Simulation summary

Calculations on the gas-phase ion-pair formation e⁻ + nPrSH → CH2CH2SH⁺ (rearranged) + CH3⁻ + e⁻ (parent molecule: 1-propanethiol) with B2GP-PLYP-D3(BJ)//ωB97X-D3(BJ) (remark: not checked against measurements) yield a thermochemical threshold energy at 0 K of 10.40 eV.

Calculations on Hf on In's site next to interstitial O in InGaZnO4 (P2/m) (Ga and Zn ordered in rows, charge +1, on the In site with 6 O at 2.17 to 2.23 Å and the O site with 1 Ga at 1.94 Å and 3 In at 2.21 to 2.23 Å, atom: Ga with 4 O at 1.84 to 1.87 Å, 5.3 Å from the defect) with PBEsol ΔSCF on r2SCAN geometries (remark: such values missed their lab check, which had only other elements) yield a core-level Ga 2p binding-energy shift (relative to the perfect crystal) of 0.52 eV.

With PBEsol on r2SCAN+rVV10 geometries, we obtain for a free-standing wurtzite (P6_3mc) ZnO(11-20) slab with 10 cation layers (NH3 coverage of 1 per 29 Å² on each side) (remark: not checked against measurements) a surface energy (mean of both faces, relative to the crystal and free NH3 at 0 K) of 0.27 J/m2, an energy relative to the bulk wurtzite (P63mc) phase and free NH3 at 0 K of 48.8 meV per cation and an energy change from the bare film (per NH3 taken up, negative if favorable) of -1.413 eV.

With rev-vdW-DF2//r2SCAN+rVV10, we obtain for O-covered Rh(100) at a coverage of 13.9 O atoms/nm², starting from the clean surface (simulation cell with a 1.15 nm² cross-section parallel to the surface) (remark: a rebuilt layer, which a real surface needn't reach; r2SCAN+rVV10 missed its lab check on level shifts) a work function of 6.67 eV and a change in work function from the unmodified surface of 1.29 eV.

Calculations on the gas-phase dissociative electron attachment e⁻ + HNC → CN + H⁻ (parent molecule: hydrogen isocyanide) with PBE0-D3(BJ)//ωB97X-D3(BJ) (remark: not checked against measurements) yield a thermochemical threshold energy at 0 K of 4.25 eV.

Calculations on a C atom (bonded to 2 H, N and C; one of 2 alike) of intact adsorbed HNEt2 on amorphous Al2O3 with 7.2 OH groups/nm² (θ = 0.90 nm⁻²) with r2SCAN ΔSCF on r2SCAN+rVV10 geometries (remark: one small patch, and a learned potential made the glass; the surface is metastable, as it has a lower form) yield a core-level C 1s binding energy (from the vacuum level of the adsorbate-free surface, calibrated to one measured line) of 291.53 eV.

Calculations on the band of the wag of BH2 bonded to Si (one mode per cell) at the reacting site after the step BH3(g) → BH2* + H* (at the two atoms of one dimer (bare Si and bare Si)) on clean 2×1-reconstructed Si(001) surface (cell covering 2.4 square nanometres) with r2SCAN+rVV10 (remark: not checked against measurements; this method's intensities are noisy on Si and Ge, and weak ones by twofold or more; the product may have lower forms) yield an infrared intensity (per cell, field normal to the surface) of 6.0 km/mol.

With r2SCAN+SOC, we obtain for Pt3O4 (Pm-3n) (after r2SCAN structural relaxation) a product ρλ of resistivity and mean free path (constant mean free path) of 17.9 ×10⁻¹⁶ Ω m².

Calculations on acetic acid adsorbed on fluorinated monoclinic HfO2(001), with 7.6 bridging F per nm² (coverage 0.95 per nm², intact) with rev-vdW-DF2//r2SCAN+rVV10 (remark: not checked against measurements; one of several forms of this termination; the surface is metastable, as it has a lower form) yield an adsorption energy (negative if bound) of -1.49 eV.

Calculations on the reaction HF* → F* + H* on Mo/N-terminated β-Mo2N(001) with r2SCAN+rVV10//rev-vdW-DF2 (remark: not checked against measurements) yield a reaction energy (each species adsorbed separately) of -1.52 eV.

Calculations on V_O near the a-ZrO2/a-Al2O3 interface (interface 2, depth 2.0 Å into a-Al2O3, CN(Al) = 3, CN(Zr) = 1) with HSE (remark: one site in one model; a metastable level; includes a wider rearrangement of the stack; not converged with the cell's size; a lower structure may be missing; this method missed its lab check) yield a transition level above valence band of amorphous ZrO2 (+2/+1) of 4.57 eV, a transition level below conduction band of amorphous ZrO2 (+2/+1) of 0.50 eV, a transition level above valence band of amorphous Al2O3 (+2/+1) of 4.23 eV and a transition level below conduction band of amorphous Al2O3 (+2/+1) of 1.20 eV.

With optB88-vdW//r2SCAN+rVV10, we obtain for tricarbonyl(cycloheptatriene)molybdenum adsorbed on a full inhibitor layer of butanal (bound by butanal → C4H7O* + ½ H2; 5.6 per nm²) on clean (100)-oriented TiN surface (cell footprint 1.78 nm²) (remark: not checked against measurements; its electronic state is in doubt) a molecular adsorption energy (negative if bound) of -0.85 eV.